GaN, Ca substituting for Ga complexed with Mg substituting for Ga (Ca_{Ga}–Mg_{Ga}), charge -1, spin 1/2, about Cs symmetry, nucleus: Ga with 4 N at 1.93 to 1.94 Å, 1.93 Å from the atom with the most spin, mean of 2 alike by HSE06 (remark: the isotropic part lacks core polarization) -> ⁶⁹Ga isotropic hyperfine coupling -101 MHz, ⁶⁹Ga anisotropic hyperfine parameter b (A∥ = a + 2b) 0.95 MHz